First-principles data

- AgSbSe3 [C2/m]: r2SCANh formation energy per atom -0.14 eV/atom
- La2Pd4Al3 [Cmce]: r²SCAN r2SCAN resistivity of a square wire of width 8 nm at room temperature 154.5 uOhm cm
- Ga3O3(AsO4) [No. 160]: r2SCAN+rVV10 calculated VBM–CBM gap 3.43 eV
- ZnIn2SnSb4(103) surface [No. 121]: r2SCAN+rVV10 specific surface energy 0.67 J/m2